Computed values

Ag2HgBr4 (I-4) by HSE06 hybrid DFT → C44 5.48 GPa, Poisson's ratio ν_H in the Hill approximation 0.312, longitudinal wave velocity of the polycrystalline aggregate 1.684 km/s, polycrystalline transverse sound velocity 0.881 km/s, Debye temperature (elastic) 90.79 K
PdNi7 (P4/mmm) by EAM (force field) → C44 102.2 GPa, Poisson's ratio ν_H in the Hill approximation 0.311
Mn4Al3 (I4/mmm) by PET-OMat-S (machine-learned potential) → C44 163.7 GPa, Poisson's ratio ν_H in the Hill approximation 0.221, longitudinal wave velocity of the polycrystalline aggregate 7.116 km/s, polycrystalline transverse sound velocity 4.260 km/s, Debye temperature (elastic) 612.3 K
B2NP (P-4m2) by PET-OMat-S (machine-learned potential) → C44 211.0 GPa, Poisson's ratio ν_H in the Hill approximation 0.160, empirically estimated Vickers hardness 29.27 GPa, longitudinal wave velocity of the polycrystalline aggregate 12.24 km/s, polycrystalline transverse sound velocity 7.782 km/s, Debye temperature (elastic) 1241 K
Ag3Cu (P-6m2) by PET-OMAD-S (machine-learned potential) → C44 27.88 GPa, Poisson's ratio ν_H in the Hill approximation 0.378, longitudinal wave velocity of the polycrystalline aggregate 3.964 km/s, polycrystalline transverse sound velocity 1.754 km/s, Debye temperature (elastic) 236.7 K
VTa2NbC4 (R3m) by PET-MAD-S 1.6 (machine-learned potential) → C44 193.3 GPa, Poisson's ratio ν_H in the Hill approximation 0.240, longitudinal wave velocity of the polycrystalline aggregate 6.356 km/s, polycrystalline transverse sound velocity 3.719 km/s, Debye temperature (elastic) 558.5 K
L12 VPd3 by r2SCAN meta-GGA (remark: not the ground state) → C44 116.9 GPa, largest atomic spin magnetic moment 1.694 Bohr magnetons, Poisson's ratio ν_H in the Hill approximation 0.332
WAu4 (I4/m) by EAM (force field) → C44 42.84 GPa, maximum zone-centre vibrational frequency of the computational cell 119.3 cm-1, Poisson's ratio ν_H in the Hill approximation 0.416, longitudinal wave velocity of the polycrystalline aggregate 3.265 km/s, polycrystalline transverse sound velocity 1.236 km/s, Debye temperature (elastic) 161.2 K
Fe6CoNi3 (P4mm) by SevenNet-l3i5 (machine-learned potential) → C44 128.9 GPa, Poisson's ratio ν_H in the Hill approximation 0.184
RhPdZnAl (P4mm) by PET-MAD-S 1.6 (machine-learned potential) → C44 96.88 GPa, Poisson's ratio ν_H in the Hill approximation 0.298, longitudinal wave velocity of the polycrystalline aggregate 5.219 km/s, polycrystalline transverse sound velocity 2.797 km/s, Debye temperature (elastic) 389.0 K
Ba2BiI (R-3m) by SevenNet-l3i5 (machine-learned potential) (remark: doubtful: it relaxed to a cell whose proportions differ from the given one's by over 8%) → C44 12.73 GPa, Poisson's ratio ν_H in the Hill approximation 0.345, longitudinal wave velocity of the polycrystalline aggregate 2.325 km/s, polycrystalline transverse sound velocity 1.130 km/s, Debye temperature (elastic) 104.8 K
Zn5SeTe4 (I-4m2) by PET-MAD-S 1.6 (machine-learned potential) → C44 33.35 GPa, Poisson's ratio ν_H in the Hill approximation 0.284, longitudinal wave velocity of the polycrystalline aggregate 3.840 km/s, polycrystalline transverse sound velocity 2.109 km/s, Debye temperature (elastic) 232.4 K
ScRhPtIn (I-4m2) by MACE-MPA-0 (machine-learned potential) → C44 87.31 GPa, Poisson's ratio ν_H in the Hill approximation 0.329, longitudinal wave velocity of the polycrystalline aggregate 4.612 km/s, polycrystalline transverse sound velocity 2.331 km/s, Debye temperature (elastic) 301.1 K
Cd2Hg3S2Te3 (R3m) by Stillinger-Weber (force field) → C44 17.78 GPa, Poisson's ratio ν_H in the Hill approximation 0.324, longitudinal wave velocity of the polycrystalline aggregate 3.227 km/s, polycrystalline transverse sound velocity 1.647 km/s, Debye temperature (elastic) 176.9 K
GaSi2P (I-42d) by HSE06 hybrid DFT → C44 74.97 GPa, Poisson's ratio ν_H in the Hill approximation 0.215, empirically estimated Vickers hardness 9.343 GPa, longitudinal wave velocity of the polycrystalline aggregate 7.232 km/s, polycrystalline transverse sound velocity 4.358 km/s, Debye temperature (elastic) 528.7 K
Hf2Ni2AlSb (I-42d) by DFT (PBEsol) → C44 79.90 GPa, Poisson's ratio ν_H in the Hill approximation 0.250, longitudinal wave velocity of the polycrystalline aggregate 5.081 km/s, polycrystalline transverse sound velocity 2.934 km/s, Debye temperature (elastic) 373.1 K